Computed values

We ran r2SCAN+rVV10 on Cl adsorbed on clean InP(110), coverage 1.4 nm⁻² (1.47 nm² cell) (remark: this method missed its lab check on level shifts) and found that its highest occupied level of the slab's upper half (relative to vacuum) is -5.83 eV and its lowest unoccupied level of the slab's upper half (relative to vacuum) is -4.36 eV. When a 180° ferroelectric domain wall lying in the (11-20) plane of wurtzite CdSe (the armchair inversion boundary, at +3% biaxial strain across the polar axis) is calculated with r2SCAN+rVV10, the mean bond length of Cd (inside a domain) is 2.672 Å, the mean bond length of Cd (at the wall) is 2.681 Å and the mean bond length of Cd (at the moving wall's transition state) is 2.697 Å. When a 180° ferroelectric domain wall lying in the (31-40) plane of wurtzite AlN (an IDB* with a kink every 3½ cells, whose step moves those kinks, at +1% biaxial strain across the polar axis) is calculated with r2SCAN+rVV10, the mean bond length of Al (inside a domain) is 1.899 Å, the mean bond length of Al (at the wall) is 1.893 Å and the mean bond length of Al (at the moving wall's transition state) is 1.899 Å. We ran r2SCAN on HSE06 geometries on Fe on Zr's site in monoclinic ZrO2 (P21/c) (charge 0, spin 2, about C1 symmetry, nucleus: Fe with 6 O at 1.82 to 2.31 Å, part of the defect and with the most spin) (remark: transition-metal guests' couplings missed their lab check; the ground state is unsure; the orbital term is left out, and may be large) and found that its isotropic ⁵⁷Fe hyperfine coupling a is -12.3 MHz and its axial ⁵⁷Fe hyperfine coupling b (A∥ = a + 2b) is 3.19 MHz. We ran LAK on r2SCAN geometries on an In atom (bonded to 5 O and 1 H; to 5 O without the defect; 1.97 Å from the defect) at interstitial H (charge -1; as H on metal; nearest metals In at 1.9 Å, In at 2.0 Å, Zn at 3.3 Å, Zn at 3.3 Å and Ga at 3.3 Å) in InGaZnO4 with an amorphous structure (remark: such values missed their lab check, which had only other elements; a learned potential made the glass; usually not the lowest form at this charge) and found that its quadrupole coupling C_Q of ¹¹⁵In is 192 MHz. When an O vacancy defect in argutite (germanium dioxide) (charge +1, spin 1/2, about C2v symmetry, nucleus: Ge with 6 O at 1.87 to 1.91 Å, 3.42 Å from the atom with the most spin, mean of 4 alike) is calculated with HSE06 (remark: this charge is never the stable one), the quadrupole coupling eQVzz/h of ⁷³Ge is 16.8 MHz, the field-gradient asymmetry η is 0.45, the net spin on the atom (in its Voronoi cell) is 0.004 electrons, the net s spin on the atom (in its PAW sphere) is 0.003 electrons and the net p spin on the atom (in its PAW sphere) is 0.002 electrons. When the etch step Cl2(g) → 2 Cl (each on 1 Si) (Cl2 breaking its Cl-Cl bond) on bare Si(100), with buckled dimers (p(2×2)) (1.18 nm² cell) is calculated with RPBE//r2SCAN+rVV10 (remark: not checked against measurements), the reaction energy (from the separated reactants to the product) is -4.48 eV and the reaction energy (from the separated reactants to the product, at the best site found) is -4.45 eV. We ran HSE06 on r2SCAN geometries on an O atom (bonded to 2 In and 1 Zn; 2.62 Å from the defect) at interstitial H (charge -1; as H on metal; nearest metals Ga at 1.8 Å, In at 2.1 Å, Zn at 2.6 Å, Zn at 2.7 Å and In at 3.0 Å) in amorphous phase of In-Ga-Zn-O with 2:1:1 cation stoichiometry (remark: such values missed their lab check; a learned potential made the glass; usually not the lowest form at this charge) and found that its quadrupole coupling C_Q of ¹⁷O is 6.38 MHz.